Computed values

PBEsol predicts that tetragonal NbRh2Hg in I4/mmm, no. 139 (under biaxial strain of -1% in the (001) plane) has a volume of 15.5 Å³ per atom.